{"formula": "orthorhombic ScTa2O2N3", "sg": "Cmcm, #63", "xc": "r2SCAN", "net magnetic moment μ [μB per atom]": 0.00}